Computed values

amorphous InGaZnO4 of low density (5.53 g/cm³), O atom (bonded to 1 In, 1 Ga and 1 Zn; 2.96 Å from the defect) at an O vacancy holding one H (charge -1; as H on metal; the missing O was bonded to 2 In and 1 Zn; nearest metals In at 2.0 Å, In at 2.1 Å, Zn at 2.7 Å, Zn at 3.5 Å and In at 3.6 Å) by r2SCAN (remark: not checked against measurements; a learned potential made the glass; it may ionize in a larger cell; metals trap two of the electrons, and in HSE06 such forms are almost never as stable as charge +1; without the cell's charged background, about 0.2 eV higher per unit of positive charge; with the core hole its sign may differ) -> initial-state O 1s binding-energy shift (relative to its element's mean in the defect-free film) -0.15 eV, initial-state O 1s binding-energy shift (relative to the same atom without the defect) 0.12 eV